Simulation summary

PBEsol on rescaled r2SCAN geometries predicts that H trapped at a vacancy of Si in Pd2Si (space group P-62m) (the lowest of the inequivalent Si sites, H next to 3 Pd, including the vacancy's formation, H taken from H2 gas, removed Si referred to the pure element) (remark: not checked against measurements) has a solution energy E_sol excluding zero-point energy of 2.71 eV and a solution energy including r2SCAN zero-point energy of 2.73 eV.
rev-vdW-DF2 on r2SCAN+rVV10 geometries predicts that one NO molecule in amorphous hydrogenated carbon (a-C:H) containing 36 at.% hydrogen (C96H54 model) (most favorable site in one cell, center to nearest glass atom 2.57 Å before insertion, shortest contact after insertion 2.45 Å for O–H) (remark: not checked against measurements; the glass is a bond-switching model; the search can miss sites where the gas takes an electron or reacts) has a dissolution energy (referenced to the free gas, negative if favorable) of -0.45 eV.
r2SCAN+rVV10 on r2SCAN geometries gives a single Mg interstitial in amorphous SiO2 containing one OH group for every six Si atoms (charge state q = +2, electron chemical potential at midgap, average over the cells' most stable sites) (remark: not checked against measurements; the glass is a bond-switching model) an insertion energy relative to bulk Mg of -1.23 eV and a solution energy with a gas-phase Mg atom as reference of -3.05 eV.
PBEsol on r2SCAN geometries gives a Mg-for-Al substitution (Mg_Al) in cubic AlNi (space group Pm-3m) (chemical-potential range limited by precipitation of the pure elements or by vacancies forming spontaneously, without other compounds as competing phases) (remark: not checked against measurements) a dissolution energy of Mg from bulk Mg (Ni-rich) of -0.33 eV and a dissolution energy of Mg from bulk Mg (Al-rich) of 0.79 eV.
r2SCAN+rVV10 gives one NO molecule in amorphous SiN:H network in which H makes up 20% of the atoms (Si44N62H26 cell) (site of lowest insertion energy in one supercell, nearest atom of the unperturbed glass 1.69 Å from its center, tightest contact N–N 2.11 Å) (remark: not checked against measurements; the glass is a bond-switching model; the search can miss sites where the gas takes an electron or reacts) a dissolution energy (referenced to the free gas, negative if favorable) of 0.08 eV and a zero-point correction to the dissolution energy of 0.05 eV.
PBE0-D3(BJ) on r2SCAN+rVV10 geometries gives one H2 molecule in a-Si:H supercell of composition H12Si108 (hydrogen atomic fraction 10%) (site of lowest insertion energy in one supercell, nearest atom of the unperturbed glass 2.51 Å from its center, tightest contact H–H 2.24 Å) (remark: not checked against measurements; a learned potential made the glass; bonds of the glass change) a dissolution energy (referenced to the free gas, negative if favorable) of 0.24 eV.
RPBE on r2SCAN geometries predicts that a Cu-for-Hf substitution (Cu_Hf) in cubic CHf (space group Fm-3m) (chemical-potential range limited by precipitation of the pure elements or by vacancies forming spontaneously, without other compounds as competing phases) (remark: not checked against measurements) has a dissolution energy of Cu from bulk Cu (Hf-rich) of 5.98 eV and a dissolution energy of Cu from bulk Cu (C-rich) of 4.86 eV.
RPBE on r2SCAN geometries predicts that a single interstitial Sn atom in a-W2N (initial guess: largest voids, structure relaxed, mean across sites) (remark: not checked against measurements; a learned potential made the glass; the glass settled further at some sites) has an insertion energy relative to bulk Sn of 0.99 eV.
PBEsol on r2SCAN geometries gives substitutional Ag on the N site in tungsten mononitride (space group No. 221) (remark: not checked against measurements) a defect formation energy of dissolved Ag, chemical potentials set by bulk Ag and N2 of 5.32 eV.
r2SCAN+rVV10 on r2SCAN geometries gives an extra Ru atom in amorphous AlN (charge -1, Fermi level at mid-gap, mean over cells' lowest sites) (remark: not checked against measurements; a learned potential made the glass) an insertion energy relative to bulk Ru of 3.20 eV and a solution energy with a gas-phase Ru atom as reference of -3.47 eV.
r2SCAN gives Sn on Si's site in TiSi2 (space group Fddd) (rich limits set by the pure elements or spontaneous vacancies, ignoring other compounds) (remark: not checked against measurements) a dissolution energy of Sn from bulk Sn (Ti-rich) of 0.50 eV and a dissolution energy of Sn from bulk Sn (Si-rich) of 1.30 eV.
r2SCAN on r2SCAN+rVV10 geometries predicts that one Ar atom in amorphous phase of Si4O5N2 (most favorable site in one cell, center to nearest glass atom 2.85 Å before insertion, shortest contact after insertion 2.94 Å for Ar–O) (remark: not checked against measurements; a learned potential made the glass) has a dissolution energy (referenced to the free gas, negative if favorable) of 0.15 eV.
PBEsol on r2SCAN geometries predicts that a Cu-for-Ti substitution (Cu_Ti) in cubic NTi (space group Fm-3m) (remark: not checked against measurements) has a defect formation energy of dissolved Cu, chemical potentials fixed by bulk Cu and bulk Ti of 4.89 eV.
r2SCAN+rVV10 gives one N2 molecule in regular-density glassy SiO2 (structure created by bond switching) (most favorable site in one cell, center to nearest glass atom 3.25 Å before insertion, shortest contact after insertion 3.13 Å for N–O) (remark: not checked against measurements; the glass is a bond-switching model) a dissolution energy (referenced to the free gas, negative if favorable) of -0.30 eV and a zero-point correction to the dissolution energy of 0.02 eV.
HSE06 on r2SCAN geometries gives an interstitial Cu atom in phosphosilicate glass with P/Si ratio 1/8 (charge state q = +2, electron chemical potential at midgap, average over the cells' most stable sites) (remark: not checked against measurements; the glass is a bond-switching model) a solution energy with a gas-phase Cu atom as reference of 0.19 eV.
r2SCAN+rVV10 predicts that one Xe atom in organosilicate glass (SiCOH) with CH2 as a quarter of its bridges (modelled as Si32C16O48H32) (at one cell's lowest site, centred 3.44 Å from the nearest atom of the undisturbed glass, closest contact Xe to H 3.44 Å) (remark: not checked against measurements; the glass is a bond-switching model) has a dissolution energy (referenced to the free gas, negative if favorable) of -0.40 eV and a zero-point correction to the dissolution energy of 0.00 eV.
PBEsol on r2SCAN geometries gives a Mo-for-Ti substitution (Mo_Ti) in tetragonal NTi2 (space group P42/mnm) (chemical-potential range limited by precipitation of the pure elements or by vacancies forming spontaneously, without other compounds as competing phases) (remark: not checked against measurements) a dissolution energy of Mo from bulk Mo (Ti-rich) of 1.25 eV and a dissolution energy of Mo from bulk Mo (N-rich) of -0.96 eV.
HSE06 on r2SCAN geometries predicts that a single Al impurity atom in densified SiO2 glass (charge state q = +1, electron chemical potential at midgap, average over the cells' most stable sites) (remark: not checked against measurements; the glass is a bond-switching model) has a solution energy with a gas-phase Al atom as reference of -2.96 eV.
DD-PBE0 on r2SCAN geometries predicts that one additional In atom in an amorphous borosilicate network with four B atoms per 15 Si atoms (charge state q = +3, electron chemical potential at midgap, average over the cells' most stable sites) (remark: not checked against measurements; the glass is a bond-switching model) has a solution energy with a gas-phase In atom as reference of 3.29 eV.
rev-vdW-DF2 on r2SCAN+rVV10 geometries predicts that one CO2 molecule in hydrogenated amorphous silicon carbide (SiC:H) with 42% H (modelled as Si40C44H60) (at one cell's lowest site, centred 1.94 Å from the nearest atom of the undisturbed glass, closest contact C to H 2.09 Å) (remark: not checked against measurements; the glass is a bond-switching model; for the intact gas, which may also react with the glass) has a dissolution energy (referenced to the free gas, negative if favorable) of 0.65 eV.
PBEsol on r2SCAN geometries predicts that a single interstitial W atom in a-NbN (initial guess: largest voids, structure relaxed, mean across sites) (remark: not checked against measurements; a learned potential made the glass; the glass settled further at some sites) has an insertion energy relative to bulk W of 0.92 eV.
r2SCAN gives a P interstitial defect (P_i) in cubic W (space group Im-3m) (most favorable site, P 6-fold coordinated to W, μ_P referenced to PH3 consumed and H2 formed) (remark: not checked against measurements) a solution energy E_sol excluding zero-point energy of 5.82 eV and a heat of solution with zero-point correction of 5.67 eV.
RPBE on r2SCAN geometries predicts that a Mo-for-Sc substitution (Mo_Sc) in cubic Al3Sc (space group Pm-3m) (remark: not checked against measurements) has a defect formation energy of dissolved Mo, chemical potentials fixed by bulk Mo and bulk Sc of 1.54 eV.
DD-PBE0 on r2SCAN geometries predicts that a single interstitial Sn atom in a-AlN (charge state q = +1, electron chemical potential at midgap, average over the cells' most stable sites) (remark: not checked against measurements; a learned potential made the glass; the glass settled further in some cells) has a solution energy with a gas-phase Sn atom as reference of -0.67 eV.